The (100) face of tetragonal Fe2PtNi (No. 139) (t_film = 5.5 Å) was studied in r2SCAN, where its density of states within about 0.2 eV of the Fermi level equals 0.903 states/eV per atom, its spin polarisation near the Fermi level equals -66.60 % and its largest spin moment on one atom equals 3.361 μB. The (100) face of tetragonal Fr2VOF5 (No. 107) (t_film = 12.7 Å) was studied in PET-MAD-S 1.6 (machine-learned potential), where its surface energy equals 0.2 J/m². Ag2AuIn2Sb2 (P-1) was studied in MS0, where its density of states within about 0.4 eV of the Fermi level equals 0.346 states/eV per atom. Within rMGGAC, Au substituting for Zn (site 1 of 2) in Zn2SiO4 (R-3) (1 in 12) is found to have a net spin moment of the cell of 1.002 μB and a largest spin moment on one atom of 0.527 μB. The (110) face of tetragonal Ti3CuZn2 (No. 123) (t_film = 3.9 Å) was studied in r2SCAN+D3(BJ), where its work function equals 3.9 eV. Within PBEsol, the (001) face of monoclinic KAuCl4 (potassium tetrachloroaurate) (No. 14) (t_film = 18.1 Å) is found to have an electron affinity of 5.0 eV. The (100) face of orthorhombic Mg2HgZn2Te5 (No. 44) (t_film = 4.4 Å) was studied in HSE06, where its surface energy equals 0.2 J/m². Within r2SCAN, a Tl substitutional on Al (7-fold site) in orthorhombic SrZn2Al5 (No. 71) (1/20 substitution) is found to have a lattice constant a of 4.228 Å, a lattice constant b of 7.314 Å, a lattice constant c of 10.08 Å, a mean distance from the doped site to its 7 nearest neighbours of 2.884 Å and a change in volume per atom of 1.831 %. Within SevenNet-l3i5 (machine-learned potential), monoclinic Ag3HfF7 (No. 8) is found to have a shear modulus (Hill average) of 6.48 GPa, a Young's modulus (Hill average) of 17.93 GPa and a Poisson's ratio (Hill average) of 0.383. cubic WMo2Cr (No. 216) was studied in PBEsol+SOC (remark: doubtful), where its net moment equals 0.1 μB per atom. Ir4P5N3 (P1) was studied in r2SCAN (remark: doubtful: the gap is so narrow that the bands may be inverted), where its hole mass (harmonic mean over directions) equals 0.283 m_e. A Li substitutional on Pd in pyrite-type palladium diselenide (1/8 substitution) was studied in LDA (remark: doubtful: it includes the strain energy of another functional's geometry), where its substitution energy equals -1.1 eV.